Computed values

- 3R-Ta2CS2 (R-3m), Bi substituting for S, 1 in 14: DFT (LDA) mean density of states in a window of roughly ±0.4 eV centred on E_F 0.269 states/eV per atom
- HfNbS4 (P-3m1), V substituting for Nb, 1 in 4: optB86b-vdW mean density of states in a window of roughly ±0.4 eV centred on E_F 0.396 states/eV per atom, net spin magnetisation per cell 0.004 Bohr magnetons, largest local magnetic moment (spin contribution) 0.003 Bohr magnetons
- Ta2NbSi6 (C222), neutral silicon antisite on the tantalum site, supercell size: 36 atoms: r2SCAN+rVV10 mean density of states in a window of roughly ±0.4 eV centred on E_F 0.303 states/eV per atom
- Ta2Si3C5 (I-4m2): DFT-PBEsol mean density of states in a window of roughly ±0.4 eV centred on E_F 0.397 states/eV per atom